DFT results

formula	system	functional	remark	result
amorphous 5:1:6 indium-gallium-zinc oxide	O atom (bonded to 1 In and 3 Zn; 2.79 Å from the defect) at interstitial H (charge -1; as H on metal; nearest metals Zn at 1.6 Å, Zn at 1.7 Å, In at 3.1 Å, In at 3.4 Å and Zn at 3.4 Å)	LAK on r²SCAN geometries	such values missed their lab check; a learned potential made the glass; usually not the lowest form at this charge; includes a lasting rearrangement of the glass	C_Q (e²qQ/h) of ¹⁷O 3.71 MHz
indium gallium oxide (amorphous, 1 In per 1 Ga)	O atom (bonded to 2 In and 1 Ga; 3.95 Å from the defect) at interstitial H (charge -1; as H on metal; nearest metals Ga at 1.5 Å, In at 2.0 Å, In at 2.8 Å, Ga at 3.1 Å and In at 3.5 Å)	HSE06 on r²SCAN geometries	such values missed their lab check; a learned potential made the glass; usually not the lowest form at this charge	C_Q (e²qQ/h) of ¹⁷O -4.67 MHz
indium zinc oxide (amorphous, 5 In per 1 Zn)	O atom (bonded to 3 In at 2.03 to 2.16 Å), pristine, quenched model 7	r2SCAN	such values missed their lab check; a learned potential made the glass	C_Q (e²qQ/h) of ¹⁷O 5.17 MHz; electric field gradient asymmetry parameter 0.33
amorphous InGaZnO4 quenched at 3 K/ps	O atom (bonded to 2 In and 2 Zn; 2.86 Å from the defect) at an O vacancy with one H 2.1 Å away (charge -1; as H on metal; the missing O was bonded to 2 In, 1 Ga and 1 Zn; the metals nearest to the vacant site are In at 1.3 Å, In at 2.1 Å, Ga at 2.3 Å, Zn at 2.7 Å and Ga at 3.4 Å)	r2SCAN	such values missed their lab check; a learned potential made the glass; metals trap two of the electrons, and in HSE06 such forms are almost never as stable as charge +1	C_Q (e²qQ/h) of ¹⁷O 3.12 MHz; electric field gradient asymmetry parameter 0.33
amorphous In-Zn oxide (In:Zn = 1:1)	O atom (bonded to 2 In and 1 Zn at 1.94 to 2.21 Å), defect-free, quenched sample 6	HSE06 on r²SCAN geometries	such values missed their lab check; a learned potential made the glass	C_Q (e²qQ/h) of ¹⁷O 4.48 MHz
indium gallium oxide (amorphous, 3 In per 1 Ga)	O atom (bonded to 4 In; 2.83 Å from the defect) at an O vacancy (charge +2; the missing O was bonded to 3 In and 1 Ga; nearest metals In at 2.2 Å, Ga at 2.2 Å, In at 2.3 Å, In at 2.5 Å and In at 3.3 Å)	HSE06 on r²SCAN geometries	such values missed their lab check; a learned potential made the glass; the structure isn't a minimum in HSE06	C_Q (e²qQ/h) of ¹⁷O 2.31 MHz
indium zinc oxide (amorphous, 2 In per 1 Zn)	O atom (bonded to 3 In; 2.77 Å from the defect) at an O vacancy holding two H (charge 0; as two H on metals; the missing O was bonded to 3 In and 1 Zn; nearest metals In at 2.0 Å, In at 2.1 Å, In at 2.4 Å, Zn at 2.7 Å and In at 3.3 Å)	HSE06 on r²SCAN geometries	such values missed their lab check; a learned potential made the glass	C_Q (e²qQ/h) of ¹⁷O 5.23 MHz
amorphous Ga2O3	O atom (bonded to 3 Ga at 1.86 to 1.95 Å) (the higher in coupling of 2 such), defect-free, quenched sample 6	HSE06 on r²SCAN geometries	such values missed their lab check; a learned potential made the glass	C_Q (e²qQ/h) of ¹⁷O 6.28 MHz
gallium zinc oxide (amorphous, 1 Ga per 5 Zn)	O atom (bonded to 2 Ga and 1 Zn; to 2 Ga and 2 Zn without the defect; 2.92 Å from the defect) at an O vacancy holding one H (charge +1; as H on metal; the missing O was bonded to 2 Ga and 1 Zn; nearest metals Ga at 1.7 Å, Zn at 2.0 Å, Ga at 2.9 Å, Zn at 3.1 Å and Ga at 3.4 Å)	r2SCAN	such values missed their lab check; a learned potential made the glass; the sign means little, as η is near 1	C_Q (e²qQ/h) of ¹⁷O 4.24 MHz; electric field gradient asymmetry parameter 0.96
amorphous 10:1:1 indium-gallium-zinc oxide	O atom (bonded to 2 In, 1 Ga and 1 Zn; 3.29 Å from the defect) at interstitial H (charge -1; as a hydroxyl; nearest metals In at 2.5 Å, In at 2.7 Å, In at 2.8 Å, Ga at 2.8 Å and Ga at 2.9 Å)	HSE06 on r²SCAN geometries	such values missed their lab check; a learned potential made the glass; it may ionize in a larger cell; metals trap two of the electrons, and in HSE06 such forms are almost never as stable as charge +1	C_Q (e²qQ/h) of ¹⁷O -3.48 MHz
amorphous In-Ga-Zn oxide (In:Ga:Zn = 2:1:3)	O atom (bonded to 2 In and 1 Zn at 1.88 to 2.09 Å), defect-free, quenched sample 4	r2SCAN	such values missed their lab check; a learned potential made the glass	C_Q (e²qQ/h) of ¹⁷O 5.37 MHz; electric field gradient asymmetry parameter 0.53
gallium zinc oxide (amorphous, 1 Ga per 1 Zn)	O atom (bonded to 3 Ga and 1 Zn; to 3 Ga without the defect; 3.84 Å from the defect) at an O vacancy (charge +2; the missing O was bonded to 2 Ga and 1 Zn; nearest metals Ga at 2.0 Å, Ga at 2.1 Å, Zn at 2.1 Å, Ga at 2.2 Å and Ga at 3.2 Å)	LAK on r²SCAN geometries	such values missed their lab check; a learned potential made the glass; includes a lasting rearrangement of the glass	C_Q (e²qQ/h) of ¹⁷O 3.60 MHz
amorphous 4:1:1 indium-gallium-zinc oxide	O atom (bonded to 2 In and 1 Ga; 3.99 Å from the defect) at an O vacancy with one H 3.5 Å away (charge -1; as H on metal; the missing O was bonded to 2 In and 1 Ga; the metals nearest to the vacant site are In at 1.7 Å, In at 1.8 Å, In at 2.1 Å, In at 3.0 Å and In at 3.6 Å)	r2SCAN	such values missed their lab check; a learned potential made the glass; it may ionize in a larger cell; metals trap two of the electrons, and in HSE06 such forms are almost never as stable as charge +1	C_Q (e²qQ/h) of ¹⁷O 4.50 MHz; electric field gradient asymmetry parameter 0.65
amorphous 1:4:1 indium-gallium-zinc oxide	O atom (bonded to 3 Ga; 3.48 Å from the defect) at interstitial H (charge -1; as H on metal; nearest metals Ga at 1.6 Å, Zn at 1.8 Å, Ga at 2.8 Å, Ga at 2.9 Å and Ga at 3.0 Å)	r2SCAN	such values missed their lab check; a learned potential made the glass; usually not the lowest form at this charge	C_Q (e²qQ/h) of ¹⁷O 6.18 MHz; electric field gradient asymmetry parameter 0.38
amorphous In-Ga-Zn oxide (In:Ga:Zn = 4:2:3)	O atom (bonded to 2 In and 1 Ga; 2.80 Å from the defect) at an O vacancy (charge +2; the missing O was bonded to 4 In; nearest metals In at 2.3 Å, In at 2.5 Å, In at 2.6 Å, Zn at 3.2 Å and In at 3.4 Å)	HSE06 on r²SCAN geometries	such values missed their lab check; a learned potential made the glass	C_Q (e²qQ/h) of ¹⁷O 3.27 MHz
amorphous 2:1:2 indium-gallium-zinc oxide	O atom (bonded to 2 Ga and 1 Zn at 1.83 to 2.00 Å), pristine, quenched model 6	r2SCAN	such values missed their lab check; a learned potential made the glass	C_Q (e²qQ/h) of ¹⁷O 4.75 MHz; electric field gradient asymmetry parameter 0.39
indium zinc oxide (amorphous, 1 In per 5 Zn)	O atom (bonded to 1 In and 3 Zn; 3.55 Å from the defect) at an O vacancy holding one H (charge +1; as H on metal; the missing O was bonded to 2 In and 1 Zn; nearest metals Zn at 2.0 Å, In at 2.1 Å, In at 2.5 Å, Zn at 2.8 Å and Zn at 3.2 Å)	r2SCAN	such values missed their lab check; a learned potential made the glass	C_Q (e²qQ/h) of ¹⁷O 1.13 MHz; electric field gradient asymmetry parameter 0.57
amorphous Ga-Zn oxide (Ga:Zn = 1:2)	O atom (bonded to 2 Ga and 1 Zn; 2.98 Å from the defect) at an O vacancy (charge 0; the missing O was bonded to 3 Ga and 1 Zn; nearest metals Ga at 1.6 Å, Ga at 1.7 Å, Ga at 2.1 Å, Zn at 2.4 Å and Ga at 3.1 Å)	HSE06 on r²SCAN geometries	such values missed their lab check; a learned potential made the glass	C_Q (e²qQ/h) of ¹⁷O 6.34 MHz
amorphous In-Ga oxide (In:Ga = 2:1)	O atom (bonded to 2 In and 1 Ga at 1.85 to 2.32 Å), defect-free, quenched sample 4	HSE06 on r²SCAN geometries	such values missed their lab check; a learned potential made the glass	C_Q (e²qQ/h) of ¹⁷O 5.02 MHz
indium gallium oxide (amorphous, 1 In per 5 Ga)	O atom (bonded to 1 In and 2 Ga; 2.56 Å from the defect) at interstitial H (charge -1; as H on metal; nearest metals Ga at 1.7 Å, In at 1.8 Å, Ga at 2.3 Å, In at 2.8 Å and Ga at 3.6 Å)	HSE06 on r²SCAN geometries	such values missed their lab check; a learned potential made the glass; usually not the lowest form at this charge	C_Q (e²qQ/h) of ¹⁷O 6.10 MHz
amorphous In-Ga-Zn oxide (In:Ga:Zn = 3:2:1)	O atom (of a hydroxyl; neighbours Ga at 2.10 Å (which has 5 O), In at 2.14 Å (5 O), In at 2.33 Å (6 O); H at 0.973 Å; 0.97 Å from the defect) at interstitial H (charge -1; as a hydroxyl; nearest metals Ga at 2.6 Å, In at 2.7 Å, In at 2.8 Å, In at 3.0 Å and In at 3.4 Å)	r2SCAN	such values missed their lab check; a learned potential made the glass; it may ionize in a larger cell; metals trap two of the electrons, and in HSE06 such forms are almost never as stable as charge +1	C_Q (e²qQ/h) of ¹⁷O -6.52 MHz; electric field gradient asymmetry parameter 0.46
amorphous 1:3:2 indium-gallium-zinc oxide	O atom (bonded to 1 In, 1 Ga and 2 Zn; 3.84 Å from the defect) at interstitial H (charge -1; as H on metal; nearest metals Zn at 1.8 Å, In at 2.0 Å, Zn at 2.6 Å, Ga at 2.8 Å and Ga at 2.9 Å)	r2SCAN	such values missed their lab check; a learned potential made the glass; usually not the lowest form at this charge	C_Q (e²qQ/h) of ¹⁷O 3.58 MHz; electric field gradient asymmetry parameter 0.75
amorphous In-Ga-Zn oxide (In:Ga:Zn = 2:3:1)	O atom (bonded to 2 In and 1 Ga; 3.25 Å from the defect) at an O vacancy holding one H (charge +1; as H on metal; the missing O was bonded to 1 In, 1 Ga and 1 Zn; nearest metals In at 1.7 Å, Zn at 2.1 Å, Ga at 2.4 Å, In at 3.2 Å and In at 3.4 Å)	r2SCAN	such values missed their lab check; a learned potential made the glass; includes a lasting rearrangement of the glass	C_Q (e²qQ/h) of ¹⁷O 3.59 MHz; electric field gradient asymmetry parameter 0.59
amorphous 1:1:4 indium-gallium-zinc oxide	O atom (bonded to 3 Zn; 3.92 Å from the defect) at interstitial H (charge -1; as a hydroxyl; nearest metals Zn at 2.4 Å, Ga at 2.6 Å, Zn at 2.6 Å, Ga at 2.7 Å and Zn at 2.8 Å)	LAK on r²SCAN geometries	such values missed their lab check; a learned potential made the glass; the structure isn't a minimum in HSE06; it may ionize in a larger cell; metals trap two of the electrons, and in HSE06 such forms are almost never as stable as charge +1; includes a lasting rearrangement of the glass	C_Q (e²qQ/h) of ¹⁷O 4.43 MHz